A (001) film of Pd2AuCu2 (about 9 Å thick ({110} on the underlying tetragonal axes)) was studied in HSEsol, where its density of states N(E) averaged over approximately E_F ± 0.2 eV equals 0.259 states/eV per atom.
a (001)-oriented NiSbO2 surface (space group C222_1, no. 20) (9.8 Å thick) was studied in GGA-PBEsol, where its density of states N(E) averaged over approximately E_F ± 0.2 eV equals 0.473 states/eV per atom, its near-E_F spin polarization equals -61.65 % and its largest single-site spin moment (m_max) equals 1.016 Bohr magnetons.
a (11-20)-oriented NbAu2Ag surface (space group R3m, no. 160) (5.8 Å thick) was studied in GGA-PBEsol, where its density of states N(E) averaged over approximately E_F ± 0.2 eV equals 0.868 states/eV per atom.
Within HSE, a (110)-oriented film of CaLaCuGa (approximately 10 Å thick, with Mg on the outermost Ca sites) is found to have a density of states N(E) averaged over approximately E_F ± 0.2 eV of 0.426 states/eV per atom.
A (001)-oriented film of Ca2ScO3 (≈10-Å-thick layer, film plane {110} in the underlying cubic frame, outermost Ca exchanged for Mg) was studied in HSE12s, where its density of states N(E) averaged over approximately E_F ± 0.2 eV equals 0.230 states/eV per atom.
a (100)-oriented CaMnFeGe2 surface (space group I-4m2, no. 119) (5.8 Å thick) was studied in HSE, where its density of states N(E) averaged over approximately E_F ± 0.2 eV equals 0.361 states/eV per atom, its near-E_F spin polarization equals -10.10 % and its largest single-site spin moment (m_max) equals 3.767 Bohr magnetons.
Within HSEsol, ZrMo4 (space group I4/m, no. 87) is found to have a density of states N(E) averaged over approximately E_F ± 0.2 eV of 0.445 states/eV per atom.
Within MS-B86bl, a (110)-oriented V4MnAl surface (space group P4/mmm, no. 123) (8.4 Å thick) is found to have a density of states N(E) averaged over approximately E_F ± 0.2 eV of 1.021 states/eV per atom.
Within GGA-PBEsol, a (010)-oriented PtAu4Ag surface (space group Cmc2_1, no. 36) (7.4 Å thick) (remark: doubtful: the cells may differ in a second way, such as a distortion that only some of them made, so their differences needn't come from the stated change) is found to have a density of states N(E) averaged over approximately E_F ± 0.2 eV of 0.351 states/eV per atom.
The (101) surface of CaFeC (space group P4/nmm) (12.6 Å film) was studied in GGA-PBEsol, where its density of states N(E) averaged over approximately E_F ± 0.2 eV equals 0.621 states/eV per atom.
Within GGA-PBEsol, the (110) surface of MoNi2Zn (space group P4/mmm) (11.1 Å film) is found to have a density of states N(E) averaged over approximately E_F ± 0.2 eV of 0.728 states/eV per atom.
Within HSE12, Sr2AgZn (space group P4/mmm, no. 123) is found to have a density of states N(E) averaged over approximately E_F ± 0.2 eV of 0.686 states/eV per atom and a Fermi-surface average of v_F of 5.709 10⁵ m/s.
Within WC, a (100)-oriented CaLa4N4 surface (space group I4/m, no. 87) (8.2 Å thick) is found to have a density of states N(E) averaged over approximately E_F ± 0.2 eV of 0.442 states/eV per atom.
Within HSE, the (10-10) surface of Au3Ag3Ga (space group P63/m) (13.1 Å film) is found to have a density of states N(E) averaged over approximately E_F ± 0.2 eV of 0.272 states/eV per atom.
a (100)-oriented Ta9Nb2 surface (space group C2/m, no. 12) (7.7 Å thick) was studied in r²SCAN, where its density of states N(E) averaged over approximately E_F ± 0.2 eV equals 1.150 states/eV per atom.
Within r2SCAN+SOC, SrAu2Al2 (space group I4/mmm) is found to have a density of states N(E) averaged over approximately E_F ± 0.2 eV of 0.471 states/eV per atom.
A (110)-oriented film of Sr2Cu (ca. 8 Å thick) was studied in GGA-PBEsol, where its density of states N(E) averaged over approximately E_F ± 0.2 eV equals 1.053 states/eV per atom.
a (10-11)-oriented Sc4Pt2Ag surface (space group R-3m, no. 166) (3.9 Å thick) was studied in BEEF-vdW, where its density of states N(E) averaged over approximately E_F ± 0.2 eV equals 1.033 states/eV per atom.
a (001)-oriented Ta5NbW6 surface (space group Immm, no. 71) (6.8 Å thick) was studied in DFT-LDA, where its density of states N(E) averaged over approximately E_F ± 0.2 eV equals 0.918 states/eV per atom.
A (001) film of Nb2Ru (about 10 Å thick, with Ta for the outermost Nb) was studied in r²SCAN, where its density of states N(E) averaged over approximately E_F ± 0.2 eV equals 1.375 states/eV per atom.
Within HISS, a (010)-oriented film of PtCoGe (≈9-Å-thick layer with the outermost Co substituted by Ni, indices in the ordered crystal's lattice basis) is found to have a density of states N(E) averaged over approximately E_F ± 0.2 eV of 0.283 states/eV per atom, a near-E_F spin polarization of 7.64 % and a largest single-site spin moment (m_max) of 1.806 Bohr magnetons.
a (110)-oriented MnRuNiGa surface (space group F-43m, no. 216) (8.3 Å thick) was studied in HSE, where its density of states N(E) averaged over approximately E_F ± 0.2 eV equals 0.355 states/eV per atom, its near-E_F spin polarization equals -5.86 % and its largest single-site spin moment (m_max) equals 4.256 Bohr magnetons.
ZrTi2Se6 (space group C2/m) was studied in DFT-LDA, where its density of states N(E) averaged over approximately E_F ± 0.2 eV equals 0.244 states/eV per atom.
Within GGA-PBEsol, a (100)-oriented film of Pd5Au7 (~13 Å thick ({10-12} of the parent hexagonal lattice), outermost Au replaced by Ag) is found to have a density of states N(E) averaged over approximately E_F ± 0.2 eV of 0.563 states/eV per atom.